Computed values

* Hf₄RuCu (space group P4/mmm): r2SCAN shortest Hf–Ru bond length 2.79 Å, shortest Hf–Cu bond length 2.85 Å
* AgSeS5 (space group P-1): r2SCAN+rVV10 minimum S–S interatomic distance 2.02 Å, shortest Se–S bond length 2.25 Å, shortest Ag–S bond length 2.43 Å, shortest Ag–Se bond length 2.55 Å
* VNi₆ (space group R-3m): r2SCAN minimum Ni–Ni interatomic distance 2.32 Å, shortest V–Ni bond length 2.39 Å
* Nb₄H₃S₈ (space group P-6m2): r2SCAN+rVV10 shortest Nb–H bond length 1.92 Å, shortest Nb–S bond length 2.48 Å